First-principles data

With rev-vdW-DF2, we obtain for Al(CH<sub>3</sub>CH(CH<sub>3</sub>)O)(C<sub>2</sub>H<sub>5</sub>) adsorbed on the aluminum-terminated (110) surface of γ-phase TiAl a C-O bond length within the adsorbate of 1.46 Å.

Calculations on an O atom (bonded to 2 In and 2 Zn; 3.78 Å from the defect) at interstitial H (charge -1; as H on metal; nearest metals Zn at 1.6 Å, Zn at 2.6 Å, Ga at 2.7 Å, Zn at 3.1 Å and In at 3.1 Å) in amorphous InGaZnO4 of low density (5.24 g/cm³) with HSE06 on r²SCAN geometries (remark: such values missed their lab check; a learned potential made the glass; usually not the lowest form at this charge) yield a quadrupole coupling C_Q of ¹⁷O of 2.40 MHz.

Calculations on Ge on Zr's site in monoclinic ZrO2 in P21/c (charge -1, spin 1/2, about C1 symmetry, nucleus: Ge with 3 O at 1.84 to 1.87 Å, part of the defect and with the most spin) with PBEsol on HSE06 geometries (remark: this charge is never the stable one; the isotropic part lacks core polarization) yield an isotropic ⁷³Ge hyperfine coupling a of -949 MHz and an axial ⁷³Ge hyperfine coupling b (A∥ = a + 2b) of -12.9 MHz.

With transition-state theory on r²SCAN+rVV10, we obtain for the reaction HfCl4 → HfCl3* + Cl* at a full inhibitor layer of aniline (bound by aniline → C6H6N* + ½ H2; 2.6 per nm²), less one molecule per cell, on bare Mo(110) surface (1.54 nm² supercell, gas pressure 10 Pa) (remark: not checked against measurements; the product can fall back, so it assumes a further step that takes 1 s; with estimated vibrations) a log10 of the net rate per site in s⁻¹, ignoring competing reactions (150 °C) of 1.4, a log10 of the net rate per site in s⁻¹, ignoring competing reactions (250 °C) of 1.2 and a log10 of the net rate per site in s⁻¹, ignoring competing reactions (350 °C) of 1.0.

Calculations on the gas-phase dissociation ZnEt(OiPr)⁺ → ZnEt + OiPr⁺ (rearranged) with ωB97M-V//ωB97X-D3(BJ) (remark: not checked against measurements) yield a dissociation energy at 0 K of 0.58 eV.

Calculations on an isolated system of one neutral potassium atom and one neutral ruthenium atom (lowest state found, head-on (180° c.m. scattering), c.m. energies) with scalar-relativistic r²SCAN (remark: not checked against measurements) yield a distance of closest approach (at 1000 eV) of 0.571 Å and a distance of closest approach (at 3000 eV) of 0.3905 Å.

With r2SCAN, we obtain for tin at an interstitial site in silicon (in the lowest-energy configuration along its migration path) (remark: this method missed its lab check) a relaxation volume (charge +2, Fermi level at the valence band top) of 23.6 Å³ and a relaxation volume (charge +2, Fermi level at the conduction band bottom) of 17.9 Å³.

Calculations on the gas-phase dissociative electron attachment e⁻ + MoCp2Me → MoCp2 + CH3⁻ with B2GP-PLYP-D3(BJ)//ωB97X-D3(BJ) (remark: not checked against measurements) yield a thermochemical threshold energy at 0 K of 1.95 eV.

With transition-state theory on rev-vdW-DF2//r²SCAN+rVV10, we obtain for the reaction Mo(C6H6)2 → Mo(C6H6)* + C6H6 at a full inhibitor layer of acetic acid (bound by AcOH + OH* → C2H3O2* + H2O; 5.4 per nm²), less one molecule per cell, on amorphous Al<sub>2</sub>O<sub>3</sub> film surface with an areal OH density of 7.2/nm² (1.11 nm² supercell, gas pressure 10 Pa) (remark: not checked against measurements; a lower path may exist; a structure isn't fully relaxed; an unconfirmed saddle; one patch of a glass that a learned potential made; the reference layer relaxed to a lower form; the slab has a lower form; with estimated vibrations) a log10 of the reaction probability per collision (250 °C) of -22.2.

Calculations on the jump of one host Al atom into a neighboring Al vacancy in PtAl2 in Fm-3m (2.95 Å jump with fractional vector 0, 0, 0.5) with RPBE + a wind-force scattering model (remark: the same calculation in r2SCAN missed its lab check; its sign is often wrong in transition metals) yield an electron-wind coefficient K, the wind's effective charge times the resistivity (negative if pushed along the electron flow) (current along the jump) of -40 μΩ cm.

With RPBE, we obtain for P on Fe's site in bcc Fe in Im-3m a local moment on the solute of 0.0 μB and a change in the total moment from the defect of -0.9 μB.

Calculations on the aqueous conversion of [NbO(C2H6O7P2)(OH)(H2O)2] (distorted octahedral, singlet, ligand bound by 2 phosphoryl O, protonated at alcohol O and phosphoryl O ×2) to [Nb(C2H6O7P2)(OH)3(H2O)] (octahedral, singlet, ligand bound by 2 phosphoryl O, protonated at alcohol O and phosphoryl O ×2) (balanced by liquid water; ligand, in any protonation state: 1-hydroxyethane-1,1-diphosphonate) with LC-ωPBE-D3(BJ)/SMD//B3LYP-D4 with no outer waters (remark: not checked against measurements) yield a standard Gibbs energy change at 25 °C of 12.3 kJ/mol.

Calculations on C_Si at the (131) twin boundary in C54 TiSi<sub>2</sub> (1 solute atom per 0.73 nm², axes chosen with a < b < c) with r2SCAN (remark: not checked against measurements) yield a Rice-Wang change in the work of separation per solute atom (negative if embrittling) (solute at its most stable site on either fracture surface) of -0.30 eV, a change in the work of separation per area (solute at its most stable site on either fracture surface) of -0.07 J/m² and a free-surface segregation energy from a substitutional site in bulk TiSi2 (negative if bound) (solute at its most stable site on either fracture surface) of -1.82 eV.

With HSE06 (partly with r²SCAN force constants) + T-matrix and Boltzmann transport, we obtain for silicon-site chromium in β-silicon nitride (neutral defect with 2 unpaired electrons, concentration 1 × 10²⁰ cm⁻³) (remark: the same calculation in r2SCAN missed its lab check; leaves out scattering by the defect's spin or reorientation; this method makes the pure crystal's conductivity far too high) a mean phonon-defect scattering rate from the force-constant change alone (2 THz) of 0.31 ns⁻¹, a mean phonon-defect scattering rate from the force-constant change alone (3 THz) of 3.7 ns⁻¹, a mean phonon-defect scattering rate from the force-constant change alone (4 THz) of 6.3 ns⁻¹, a mean phonon-defect scattering rate from the force-constant change alone (6 THz) of 47 ns⁻¹, a mean phonon-defect scattering rate from the force-constant change alone (8 THz) of 89 ns⁻¹ and a mean phonon-defect scattering rate from the force-constant change alone (12 THz) of 76 ns⁻¹.

Calculations on an isolated system of one neutral oxygen atom and one neutral gallium atom (lowest potential curve found, separated-atom asymptote set to zero) with scalar-relativistic r²SCAN (remark: not checked against measurements) yield an interaction energy (0.4 Å apart) of 954.7 eV, an interaction energy (0.45 Å apart) of 670.7 eV, an interaction energy (0.5 Å apart) of 482.4 eV, an interaction energy (0.6 Å apart) of 266.0 eV, an interaction energy (0.7 Å apart) of 156.1 eV and an interaction energy (0.8 Å apart) of 94.07 eV.

With PW6B95-D3(BJ)//ωB97X-D3(BJ), we obtain for the gas-phase protolysis Ni(tmeda)Cl2 + HI → Ni(tmeda)ClI + HCl (tmeda: tetramethylethylenediamine) (remark: the same calculation in ωB97M-V missed its lab check on activation energies) an activation enthalpy at 298 K (from separated reactants, triplet path) of -15.3 kJ/mol.

Calculations on the band of the bend of OH bonded to Si (mixed with the motion of the slab's own bonds; Si-O stretch of OH bonded to Si; the higher in wavenumber of 2 such; 5 modes per cell) at the reacting site before the step O-H* + MoOCl4 → O-MoOCl3* + HCl on α-cristobalite SiO<sub>2</sub>(101) surface with 4.9 single silanol groups per nm² (slab model with a cell area of 1.6 nm²) with PBEsol (remark: not checked against measurements) yield an infrared intensity (per cell, field normal to the surface) of 120 km/mol.

Calculations on MoSi<sub>2</sub> growth on Si-terminated h-MoSi<sub>2</sub>(10-11) by thermal ALD with sequential MoCl<sub>5</sub> and SiH<sub>3</sub>Cl pulses (doses: 10 Pa for 2 s then 100 Pa for 10 s, with 5 s purges) with a mean-field microkinetic model on RPBE//rev-vdW-DF2 (worse than guessing on published processes) (remark: this model missed its lab check; some by-products' volatility is assumed; saturation is unsure, as dense layers rebuild the surface; etching; that may be false, as this functional puts deposition too far uphill) yield a net Mo growth per cycle (300 °C) of -0.18 atoms/nm² and a net Si growth per cycle (300 °C) of -0.36 atoms/nm².

Calculations on the gas-phase dissociative ionization e⁻ + C2H5 → CH3CH + H⁺ + 2 e⁻ (parent molecule: ethyl radical) with CCSD(T)//ωB97X-D3(BJ) (remark: not checked against measurements; a ground state's spin is unsure) yield a thermochemical threshold energy at 0 K of 18.18 eV.

Calculations on dicalcium nitride in R-3m (r2SCAN lattice parameters and atomic positions) with HSE06 (remark: without dispersion, so weakly bound layers or chains may lie too far apart) yield a product ρλ of resistivity and mean free path (constant mean free path, along a) of 22.4 ×10⁻¹⁶ Ω m², a product ρλ of resistivity and mean free path (constant mean free path, along c) of 410 ×10⁻¹⁶ Ω m² and a product ρλ of resistivity and mean free path (constant mean free path, from the conductivity's mean over directions) of 32.7 ×10⁻¹⁶ Ω m².

Calculations on Zr(NO<sub>3</sub>)<sub>4</sub> (solid) (hypothetical P21/c molecular crystal with 4 formula units in the primitive cell, packing taken from the Ti analog) with r²SCAN-D4//rev-vdW-DF2 (remark: the same calculation in rev-vdW-DF2 missed its lab check on differences between like compounds) yield a static sublimation energy (no vibrations) of 83.2 kJ/mol, a sublimation enthalpy at 298 K of 77.7 kJ/mol and a D4 dispersion part of the static sublimation energy of 43.9 kJ/mol.

Calculations on zinc and molybdenum co-doped zinc blende AlN, 12.5 at.% Zn and 4.17 at.% Mo on the cation sublattice (fully relaxed Al<sub>40</sub>Zn<sub>6</sub>Mo<sub>2</sub>N<sub>48</sub> supercell, one special quasi-random structure) with r²SCAN+rVV10 (remark: not checked against measurements) yield an energy relative to the wurtzite phase of 27.4 meV per formula unit.

With rev-vdW-DF2, we obtain for the reaction [RuF5]2(g) + 11 SiH2I2(g) → Ru2Si3(s) + 5/2 SiF4(g) + 11/2 SiI4(g) + 11 H2(g) (remark: this method missed its lab check, putting depositions too far uphill) an electronic reaction energy of -23.40 eV, a reaction free energy with each gas at 1 bar (200 °C) of -26.26 eV, a reaction free energy with each gas at 1 bar (300 °C) of -26.79 eV and a reaction free energy with each gas at 1 bar (400 °C) of -27.33 eV.

With a collision-limit estimate on ωB97M-V//PBE0-D3(BJ), we obtain for the gas-phase reaction GeCl2(NH2)2 → GeCl(NH2)2 + Cl (remark: not checked against measurements) a log10 of an upper bound on the high-pressure rate constant in s⁻¹ (200 °C) of -26.7, a log10 of an upper bound on the high-pressure rate constant in s⁻¹ (300 °C) of -19.0 and a log10 of an upper bound on the high-pressure rate constant in s⁻¹ (400 °C) of -13.6.